First-principles data

Q: What does r2SCAN meta-GGA give for Cs2YScSe4 [P-3m1] (+3.6% biaxial strain in the (11-20) plane)?
A: The E_strained − E_unstrained is 19.12 meV atom⁻¹ and the mean in-plane stress (negative in compression) is 2.695 GPa.

Task: estimate the SevenNet-l3i5+D3(BJ) (machine-learned potential) result for InGa6As3Sb4 [R3m] (-3% biaxial strain in the (0001) plane).
Answer: E_strained − E_unstrained 14.60 meV atom⁻¹ and mean in-plane stress (negative in compression) -3.046 GPa

Task: estimate the DFT (PBEsol) result for Ba2RhPdSn4 [Amm2] (+1.5% (100) biaxial strain).
Answer: E_strained − E_unstrained 2.475 meV atom⁻¹ and mean in-plane stress (negative in compression) 1.047 GPa

Task: estimate the PET-OMat-S (machine-learned potential) result for Fe3CoMnNi [P4mm] (+1.6% (001) biaxial strain).
Answer: E_strained − E_unstrained 1.974 meV atom⁻¹ and mean in-plane stress (negative in compression) 1.740 GPa

Q: What does DFT (PBEsol) give for Sc2Ga4AlInO12 [C2] (uniaxial [100] strain of -2%)?
A: The E_strained − E_unstrained is 2.453 meV atom⁻¹ and the stress along the uniaxial loading direction (positive for tension) is -3.153 GPa.

Task: estimate the r²SCAN+D3(BJ) result for HfTiSnS6 [R-3] (+2.25% uniaxial strain along [11-20], other dimensions held).
Answer: E_strained − E_unstrained 4.009 meV atom⁻¹ and stress along the uniaxial loading direction (positive for tension) 2.755 GPa

Task: estimate the PET-OMat-S (machine-learned potential) result for TiVO4 [I-4m2] (+1.5% (001) biaxial strain).
Answer: E_strained − E_unstrained 4.274 meV atom⁻¹ and mean in-plane stress (negative in compression) 3.727 GPa

Task: estimate the r2SCAN meta-GGA result for CrCoPt6 [P4mm] (-2% (001) biaxial strain) (remark: doubtful).
Answer: E_strained − E_unstrained 13.27 meV atom⁻¹

Task: estimate the r²SCAN+D3(BJ) result for Bi4Te4SeS [P2/m] (-0.75% uniaxial strain along [010]).
Answer: E_strained − E_unstrained 0.359 meV atom⁻¹ and stress along the uniaxial loading direction (positive for tension) -0.453 GPa

Q: What does DFT-LDA give for Ba2SrWO6 [C2/m] (+1.5% (010) biaxial strain)?
A: The E_strained − E_unstrained is 4.659 meV atom⁻¹ and the mean in-plane stress (negative in compression) is 3.188 GPa.

Q: What does PET-OMat-S (machine-learned potential) give for TiNb2Mn3 [P4/mmm] (uniaxial [001] strain of +1.2%)?
A: The E_strained − E_unstrained is 1.840 meV atom⁻¹ and the stress along the uniaxial loading direction (positive for tension) is 3.515 GPa.

Q: What does DFT (PBEsol) give for cubic K2SnCl6 [Fm-3m] (-2.25% uniaxial strain along [110], other dimensions held)?
A: The E_strained − E_unstrained is 1.958 meV atom⁻¹ and the stress along the uniaxial loading direction (positive for tension) is -0.723 GPa.